First-principles data

| crystal | space group | system | method | remark | result | expt. |
|---|---|---|---|---|---|---|
| monoclinic Ge$_2$In$_2$O$_7$ | - | [001] axis strained uniaxially by +0.5% | PET-OMat-S (machine-learned potential) | without LO-TO splitting | highest optical phonon frequency at Γ 951 cm-1 | - |
| hcp Ag | P6$_3$/mmc, No. 194 | initially HCP | revPBE | - | electronic DOS in a window of about ±0.2 eV centered on the Fermi energy 0.283 states/eV per atom | - |
| trigonal Al$_2$CdO$_6$Sn | P$\bar{3}$m1, No. 164 | -1.5% isotropic strain within the (0001) plane | r²SCAN+D3(BJ) | - | lattice constant a 3.107 Å; cell parameter along the c axis 13.79 Å; D$_{calc}$ 5.489 g/cm3; ⟨d$_{NN}$⟩ 1.896 Å; minimum distance from Al to its nearest neighbors 1.692 Å; largest Al–ligand distance in the first coordination shell 1.865 Å | - |
| chalcopyrite AgGaS$_2$ | - | -1% isotropic strain within the (001) plane | MS2 | - | calculated E$_g$ 1.2 eV | unstrained AgGaS2 (chalcopyrite, I-42d): band gap 2.6 eV (direct, approximate) |
| ScVSi2S2 | P4mm | - | SevenNet-l3i5 (machine-learned potential) | - | incompressibility 94 GPa | - |
| tetragonal Al$_2$BiLa$_3$O$_9$ | P4/mmm, No. 123 | - | PET-OMat-S (machine-learned potential) | without LO-TO splitting | highest optical phonon frequency at Γ 802 cm-1 | - |
| AlB2-type LuSi$_2$ | - | - | MACE-MPA-0 (machine-learned potential) | - | lowest zone-centre optic mode frequency (negative when imaginary) 135.5 cm-1 | - |
| ordered Cd$_{0.5}$Zn$_{0.5}$Cl$_2$ | - | free-standing 2D crystal | PW91 | - | VBM depth below vacuum 7.9 eV | - |